Simulation summary

Task: estimate the r2SCAN ΔSCF on r2SCAN+rVV10 geometries result for a C atom (in C4H10Ga; bonded to 2 H, C and Ga; one of 2 alike) of reacted GaEt3 (split into C4H10Ga (on Al and N) and C2H5 (on Al)) on bare AlN(10-10) surface (surface concentration Γ = 1.08 nm⁻²) (remark: its lab check passed, but had no case like this; other products may be lower).
Answer: core-level C 1s binding energy (from the vacuum level of the adsorbate-free surface, calibrated to one measured line) 289.35 eV

Q: What does DFT (LDA) give for a 4-layer stack of GaS in AbbA CaaC AbbA BaaB stacking (sites lettered from the bottom, anions in capitals) (remark: not checked against measurements)?
A: The spacing between the facing atomic planes of layers 1 and 2 (from the bottom) is 3.010 Å, the spacing between the facing atomic planes of layers 2 and 3 (from the bottom) is 3.007 Å and the spacing between the facing atomic planes of layers 3 and 4 (from the bottom) is 3.058 Å.

Q: What does DFT (r2SCAN) give for one impact of a neutral 50 eV Ar atom on GaN(0001) with 0.75 ML Cl (three per four top-layer Ga atoms) (incident along the normal, on a line that passes 1.65 Å from Cl 1.8 Å above the top and 1.91 Å from Cl 1.8 Å above the top, slab at 0 K, at the moment of the greatest force on the projectile) (remark: not checked against measurements; one trajectory, not a mean)?
A: The potential energy (relative to the slab at rest and the projectile far away) is 25.14 eV.

Task: estimate the DFT (r2SCAN) result for Al-site Hf next to a H interstitial (Hf_Al–H_i) in alpha-Al2O3 (charge -2, atom: O with 2 Al at 1.75 to 1.79 Å and 1 Hf at 2.10 Å, 2.1 Å from the defect) (remark: the vacancy's electrons may be shared out unevenly).
Answer: Bader charge of O (ground state) -1.58 e and change in the Bader charge of O (from the perfect crystal) 0.09 e

Task: estimate the RPBE on r2SCAN+rVV10 geometries result for a short-circuited RuAl(110)/Hf0.5Zr0.5O2(001)/RuAl(110) capacitor with a ferroelectric Pca2_1 film (8 cation planes thick, ordered alloy, CsCl-type RuAl strained to fit the film, abrupt single-domain model, polarization counted from cubic fluorite, with 1/2 N added for each outermost cation at its top interface, at the bottom electrode) (remark: the same calculation in r2SCAN+rVV10 missed its lab check; includes any change in the interface's bonding).
Answer: change in the electron barrier on polarization switching (pointing away from the electrode minus toward it) -0.09 eV

Task: estimate the ωB97M-V/SMD//B3LYP-D4 with 12 explicit outer waters plus a DLPNO-CCSD(T) correction found without them result for the aqueous reduction reaction [AsO3(C6H5O2)]²⁻ + 2 H⁺ + 2 e⁻ ⟶ [AsO(C6H4O2)(OH)]²⁻ + H2O (ligand, in any protonation state: catecholate) (remark: the method's mean absolute error on like measurements is 0.08 V).
Answer: standard reduction potential vs SHE 0.37 V

Q: What does DFT-PBEsol give for a (110) superlattice composed of the perovskites SrTiO3 and SrZrO3 (1/3 cation-layer period, stress-free, P21 symmetry) (remark: not checked against measurements)?
A: The lowest zone-center optical phonon (80-atom cell, no LO-TO splitting) is 67 cm-1 and the highest zone-center optical phonon (80-atom cell, no LO-TO splitting) is 789 cm-1.

Task: estimate the RPBE result for a single Mo atom adsorbed on W(110) precovered with a (2×1) half monolayer of O in threefold hollows (with any surface reaction taken into account) (remark: the same calculation in r2SCAN+rVV10 missed its lab check; it reacts with the surface, and a lower structure may well be missing).
Answer: binding energy against the free atom (positive if bound) 3.82 eV

Q: What does RPBE give for Si-site S at the symmetric tilt grain boundary with (103) boundary plane and [010] tilt axis in C11b MoSi2 (1 solute atom per 0.99 nm²) (remark: not checked against measurements)?
A: The segregation energy from a substitutional site in bulk MoSi2 (negative if bound) (most stable site) is -0.31 eV.

Q: What does HSE06 ΔSCF on r2SCAN+rVV10 geometries give for a C atom (in C8H19HfN2O2; bonded to 2 H, N and C; one of 2 alike) of the adsorbed product of the step O-Hf(NEtMe)3* + AcOH → O-Hf(NEtMe)2(OAc)* + HNEtMe (earlier: Hf(NEtMe)4 binds at O-H and loses NEtMe as HNEtMe) on SiO2(101) (α-cristobalite, single SiOH: 4.9 nm⁻²) (surface concentration Γ = 0.61 nm⁻²) (remark: not checked against measurements; the product may have lower forms)?
A: The core-level C 1s binding-energy shift (relative to C bonded to 2 H, N and C in gaseous Hf(NEtMe)4) is -0.26 eV.

Q: What does PW6B95-D3(BJ)//ωB97X-D3(BJ) give for the intermediate complex on the reactant side of the transition state for the gas-phase insertion WBr5 + GeH2 → W(GeH2Br)Br4 (2S+1 = 2) (remark: not checked against measurements; strong spin-orbit coupling is left out)?
A: The enthalpy at 298 K relative to the separated reactants is -136.1 kJ/mol.

Q: What does r2SCAN ΔSCF on r2SCAN+rVV10 geometries give for a Zr atom (in C11H24N3Zr; bonded to 3 N and 2 C, and to 2 O of the surface) of reacted ZrCp(NMe2)3 (turned into C11H24N3Zr (with H from the slab, on Hf and O)) on hydroxylated monoclinic HfO2(001), with 7.6 bridging OH per nm² (coverage 0.95 per nm²) (remark: not checked against measurements; other products may be lower; less sure for a transition metal in a compound)?
A: The core-level Zr 3d5/2 binding-energy shift (relative to Zr bonded to 3 N and 5 C in gaseous ZrCp(NMe2)3) is 0.55 eV, the initial-state part of the Zr 3d5/2 shift (relative to Zr bonded to 3 N and 5 C in gaseous ZrCp(NMe2)3) is 1.61 eV and the final-state (screening) part of the Zr 3d5/2 shift (relative to Zr bonded to 3 N and 5 C in gaseous ZrCp(NMe2)3) is -1.06 eV.

Task: estimate the DD-PBE0 on HSE06 geometries result for Au on Ga's site in zinc-blende GaAs [F-43m] (charge +1, spin 3/2, about C3v symmetry, nucleus: As with 3 Ga at 2.45 to 2.46 Å and 1 Au at 2.52 Å, 2.52 Å from the atom with the most spin, mean of 3 alike) (remark: the ground state is unsure; the isotropic part lacks core polarization).
Answer: isotropic ⁷⁵As hyperfine coupling a 13.3 MHz and axial ⁷⁵As hyperfine coupling b (A∥ = a + 2b) 22.0 MHz

Task: estimate the r2SCAN on r2SCAN+rVV10 geometries result for a free-standing (100) film of 6 cation layers cut from rutile (P42/mnm) SnO2 (2×1 cell, with 1 × (3 O replaced by 2 N) on each face per 30 Å² cell) (remark: not checked against measurements).
Answer: surface energy (mean of both faces, relative to the crystal and free NH3 and H2O at 0 K) 3.60 J/m2, energy relative to the bulk rutile (P42/mnm) phase and free NH3 and H2O at 0 K 1139.8 meV per cation, energy change from the bare film (per 3 O replaced by 2 N, taking up NH3 and giving off H2O, negative if favorable) 4.083 eV and magnitude of the difference between its faces' vacuum levels 0.00 eV

Q: What does hybrid DFT (HSE06) give for an As monovacancy near the interface of HfO2-capped, Ga-terminated GaAs(001) (IF 1, upper cation-terminated (001) GaAs face against HfO2, depth 7.6 Å in GaAs, NN: 4 Ga) (remark: one site in one model; one charge is only metastable; this method missed its lab check; includes rebonding)?
A: The mass-weighted displacement ΔQ between the charge states (+3/+1) is 14.2 amu^½ Å.

Task: estimate the HISS result for fluorine incorporated in place of oxygen in an amorphous oxide of In, Ga and Zn in the atomic ratio 10:1:1 (in place of an O atom that had three In nearest neighbors at 2.01, 2.12 and 2.14 Å) (remark: a learned potential made the glass; not checked against measurements; one site in one model).
Answer: Fermi level, counted upwards from the conduction band minimum, at which the ion takes two electrons and parts into a neutral O vacancy and a distant ion (charge +1) 0.30 eV

Task: estimate the PBEsol on rescaled r2SCAN geometries result for a free-standing 0.87 nm thick (111) film of TiSi2 [Fddd] (with a the shortest axis and c the longest, 14 atomic layers, both faces Si-terminated and cut 0.28 Å above the next Si layer, with 4.4 H atoms/nm² adsorbed in an ordered layer on the top face) (remark: this method missed its lab check on elements' work functions).
Answer: work function (mean of the top and bottom faces) 4.79 eV

Task: estimate the PBEsol at r2SCAN's lattice result for Al on Zn's site in wurtzite ZnO [P63mc] (charge +1, C3v symmetry, local vibrational mode: the 3rd highest of 5, mostly of atoms other than the defect's Al) (remark: its lab check passed, but had no case like this).
Answer: harmonic wavenumber 630 cm-1

Q: What does RPBE on r2SCAN geometries give for Cr on V's site in VN [P-6m2] (remark: not checked against measurements)?
A: The solution energy (against bulk Cr and bulk V) is 1.03 eV.

Task: estimate the BEEF-vdW on rev-vdW-DF2 geometries result for an ordered monolayer of the carboxylic acid C3H6O2 (R-COOH → RCOO* + ½ H2, R = ethyl) on adsorbate-free Al(111) surface (packing density 4.15 molecules/nm², 2 per supercell) (remark: not checked against measurements; a thicker slab binds a little more weakly).
Answer: reaction energy per molecule (from the uncoated surface and the gas, negative if favourable) -1.77 eV

Task: estimate the rev-vdW-DF2 result for the reaction Co(Me-amd)2* + O* → Co(Me-amd)* + CH3NC(CH3)(O)NCH3* on Co(0001) (Me-amd: N,N'-dimethylacetamidinate) (remark: this method puts whole depositions too far uphill).
Answer: reaction energy (each species adsorbed separately) 1.41 eV

Task: estimate the harmonic transition-state theory on r2SCAN+rVV10//rev-vdW-DF2 result for SiF3N(CH3)2* → SiF2N(CH3)2* + F* on Si-terminated HfSi(210) (b < c < a) (remark: the same calculation in rev-vdW-DF2 missed its lab check on barriers; the barrier may be too low, as DFT didn't follow the whole path; DFT didn't follow the whole path).
Answer: log10 of the forward rate constant in s⁻¹ (200 °C) 8.7, log10 of the forward rate constant in s⁻¹ (300 °C) 9.3, log10 of the forward rate constant in s⁻¹ (400 °C) 9.7, log10 of the backward rate constant in s⁻¹ (300 °C, per site at unit coverages) 2.6 and log10 of the reaction probability per collision from the gas (300 °C) -0.2

Q: What does hybrid DFT (HSE06) give for a Ge monovacancy near the interface between HfO2 and Ge(001) (HfO2/Ge(001) interface 1 at the upper face of the Ge, 3.2 Å deep in Ge, site with Ge coordination number 4) (remark: one site in one model; includes a wider rearrangement of the stack; not converged with the cell's size; this method missed its lab check)?
A: The effective correlation energy U (charge -1) is 0.38 eV.

Q: What does r2SCAN+rVV10 give for Pca2₁ ZrO2 with Al on 3.12% and V on 3.12% of the cation sites (fully relaxed, one Zr30AlVO64 SQS, lowest unconstrained polarization switching pathway found for 32 f.u.) (remark: not checked against measurements)?
A: The switching barrier is 8.5 meV per formula unit.

Q: What does PBEsol on r2SCAN geometries give for Na_Zr in a-Zr41Si11N48 (averaged over sites) (remark: not checked against measurements; a learned potential made the glass)?
A: The substitution energy (against bulk Na and bulk Zr) is 2.96 eV.

Q: What does hybrid DFT (HSE06) give for an O vacancy near the interface of SiO2 deposited on the polar faces of Al0.25Ga0.75N (1.4 Å inside a-SiO2, from interface 1, the metal face (0001) of Al0.25Ga0.75N against SiO2, site with 1 Ga + 2 Si neighbours) (remark: one site in one model; one charge is only metastable; includes a wider rearrangement of the stack; not converged with the cell's size; this method missed its lab check)?
A: The vertical level above valence band of Al0.25Ga0.75N (charge -1 to 0) is 2.51 eV, the relaxation energy after the vertical transition (charge -1 to 0) is 1.25 eV and the mass-weighted displacement ΔQ between the charge states (0/-1) is 4.3 amu^½ Å.

Q: What does DFT (r2SCAN) give for O interstitial near the amorphous HfO2/amorphous In3GaZn2O8 interface (4.3 Å into the amorphous In3GaZn2O8 layer from interface #2, charge-+2 geometry bonded to 1 In + 2 O, charge--2 geometry bonded to 3 In + 1 Zn) (remark: one site in one model; one charge is only metastable; the glass itself may hold the carrier; its depth differs with its charge; the same calculation in HSE06 missed its lab check)?
A: The transition level above valence band of amorphous In3GaZn2O8 (+1/0) is -0.44 eV.

Q: What does HSE06 on r2SCAN geometries give for an O atom (bonded to 3 In and 1 Ga; 3.85 Å from the defect) at interstitial H (charge -1; as a hydroxyl; nearest metals In at 2.5 Å, Ga at 2.7 Å, In at 2.8 Å, In at 2.8 Å and Ga at 2.9 Å) in amorphous indium-gallium oxide (2:1 In:Ga) (remark: such values missed their lab check; a learned potential made the glass; it may ionize in a larger cell; metals trap two of the electrons, and in HSE06 such forms are almost never as stable as charge +1; includes a lasting rearrangement of the glass)?
A: The quadrupole coupling C_Q of ¹⁷O is 5.08 MHz.

Q: What does ωB97M-V/SMD//B3LYP-D4 give for the reaction intermediate for Mo–O bond cleavage by F⁻ in MoO2(OH)-OMoO2OH (MoO3 cluster model) in aqueous solution (1 further explicit water, etchant at 1 mol/L, a path on which the metal first binds the new group; at this point: with the bond whole and a new group other than water on the metal)?
A: The Mo-O Wiberg bond order (bond to the leaving group) is 0.76, the intrinsic atomic orbital charge on the central Mo is 1.92 e, the intrinsic atomic orbital charge on the leaving O is -0.83 e and the Mo-F Wiberg bond order (new bond) is 0.56.

Q: What does RPBE//r2SCAN+rVV10 give for the reaction Cu* + 2 Cl* + H2O(g) → Cu vacancy + CuCl(OH)(g) + HCl(g) at a top Cu atom (originally bonded to 4 Cl) on (001) CuCl2 (1.67 nm^2 surface supercell) (remark: r2SCAN+rVV10 missed its lab check on which materials etch; a lower magnetic state may exist; its electronic state is in doubt)?
A: The overall reaction energy per atom removed is 1.98 eV.

Task: estimate the hybrid DFT (HSE06) result for a Cr interstitial (Cr_i) in Ge (at the measured lattice, charge +1, spin 5/2, about Td symmetry, nucleus: Ge with 4 Ge at 2.45 to 2.51 Å and 1 Cr at 2.86 Å, 2.86 Å from the atom with the most spin, mean of 6 alike) (remark: the isotropic part lacks core polarization).
Answer: principal ⁷³Ge hyperfine value (smallest in size) -0.51 MHz, principal ⁷³Ge hyperfine value (middle in size) -1.02 MHz and principal ⁷³Ge hyperfine value (largest in size) -2.53 MHz

Task: estimate the RPBE//rev-vdW-DF2 result for the reaction AlH3(N(CH3)3)* → AlH3* + N(CH3)3* on Al/Ni-terminated NiAl(110) precovered with 2.4 dmap per nm² (1.64 nm² cell, dmap: 1-dimethylamino-2-propoxide) (remark: the layer has a lower arrangement that the search missed; the barrier may be far too high, as the path may not begin at the reactant's lowest pose; the clean surface's cell may differ in width; the clean surface's value is doubtful).
Answer: energy of the transition state less that on the clean surface, both relative to the gas 0.86 eV